Simulation summary

Crystal; System; Method; Remark; Result
amorphous In-Ga-Zn oxide (In:Ga:Zn = 2:1:1); "O atom (bonded to 1 In and 2 Ga; 2.78 Å from the defect) at an O vacancy holding two H (charge 0; as two H on metals; the missing O was bonded to 1 In, 1 Ga and 2 Zn; nearest metals In at 1.9 Å, Ga at 2.0 Å, Zn at 2.1 Å, Zn at 2.2 Å and Zn at 3.6 Å)"; HSE06 on r2SCAN geometries; "such values missed their lab check; a learned potential made the glass"; ¹⁷O NMR quadrupolar coupling parameter C_Q 5.07 MHz
wurtzite GaN; nearest-neighbor B_Ga–Gaᵢ pair, charge state +1; DFT (r2SCAN); such values missed their lab check; "initial-state chemical shift of the nitrogen 1s binding energy for one atom 1.3 Å from the centre of the defect, referenced to the perfect lattice 1.07 eV; ΔE_B(N 1s) relative to the perfect crystal (initial state, mean of 3 atoms 3.0 Å from the defect centre) 0.37 eV; initial-state chemical shift of the nitrogen 1s binding energy for one atom 3.1 Å from the centre of the defect, referenced to the perfect lattice 0.62 eV; ΔE_B(N 1s) relative to the perfect crystal (initial state, mean of 4 atoms 3.2 Å from the defect centre) 0.58 eV"
the fourth transition state in the aqueous cleavage of the Si-N bond of Si(NH2)3-NHSi(NH2)3 (a cluster model of silicon nitride) by water (helped by H3PO4); "3 further explicit waters, etchant at 1 mol/L, associative path; at this point: Si-N breaks"; ωB97M-V/SMD//B3LYP-D4; -; "Si-N WBO (bond to leaving group) 0.05; intrinsic atomic orbital (IAO) charge on the Si center 1.82 e; q_IAO(leaving N) -1.03 e"
hydroxylated α-Al2O3(0001), with 15.3 bridging OH per nm²; reaction O-H* + SiMe2(NMe2)2 → O-SiMe2(NMe2)* + HNMe2 (first ligand exchange), 1.37 nm² cell; ωB97M-V//r2SCAN+rVV10; not checked against measurements; "precursor-state adsorption energy before reaction (negative = bound) -0.90 eV; reaction energy after desorption of the gaseous product, relative to the separated reactants -0.99 eV; reaction energy to the adsorbed product state, referenced to the separated reactants, before desorption -1.49 eV; ΔE_des of the gaseous product 0.50 eV"
gaseous LaOBr⁺; doublet, cation of: bromooxolanthanum; ωB97X-D3(BJ); -; "net atomic charge of lanthanum in the Hirshfeld scheme 1.40 e; net atomic charge of oxygen in the Hirshfeld scheme -0.26 e; net atomic charge of bromine in the Hirshfeld scheme -0.14 e; Hirshfeld atomic spin population of lanthanum 0.04; Hirshfeld atomic spin population of oxygen 0.93; Hirshfeld atomic spin population of bromine 0.03"
wurtzite Al₀.₈₃Sc₀.₁₇N with 16.7% In on the cation sublattice; fully relaxed, single Al₃₂Sc₈In₈N₄₈ SQS; r2SCAN+rVV10; -; "average Born effective charge of Al perpendicular to the c axis 2.61 e; average Born effective charge of Al along the c axis 2.70 e; average Born effective charge of In perpendicular to the c axis 2.67 e; average Born effective charge of In along the c axis 2.87 e; average Born effective charge of Sc perpendicular to the c axis 3.01 e; average Born effective charge of Sc along the c axis 3.28 e"
cleavage of the In–P bond by HBr in water for the In(OH)₂(H₂O)-PH₂ cluster model of InP; microsolvated by 3 additional H2O, c(preassociated etchant) = 1 mol/L, entering ligand first adds to the metal center; ωB97M-V/C-PCM//B3LYP-D4; "this method missed its lab check; includes the metal's uptake of water; the metal may hold too few waters"; "Gibbs free energy of the reactant complex relative to the separated reactants at 25 °C -69.0 kJ mol⁻¹; G(TS1) − G(separated reactants) for In–Br formation at 25 °C -55.3 kJ mol⁻¹; ΔG(INT) relative to isolated reactants (bond unbroken, new metal-bound group other than H₂O, T = 25 °C) -77.7 kJ mol⁻¹; Gibbs energy of the second transition state relative to the separated reactants (In-O forms, In-P breaks and H transfer, 25 °C) 57.2 kJ/mol; free energy of the product complex with respect to the isolated reactants at 25 °C -55.1 kJ mol⁻¹"
polar orthorhombic (Pca21) ZrO₂ with Er on 6.25% of the cation sites and compensating vacancies on 1.56% of the O sites; fully relaxed (zero stress), one Zr₃₀Er₂O₆₃ SQS realization, single ferroelectric domain, Voigt axes 1 ∥ long lattice vector and 3 ∥ P counted from fluorite; DFT (r2SCAN); not checked against measurements; "d33 -1.7 pm/V; d31 -2.6 pm/V; d32 -3.2 pm/V; d15 -3.1 pm/V; d24 8.9 pm/V; d33,f of a substrate-clamped film along the c axis -3.45 pm/V"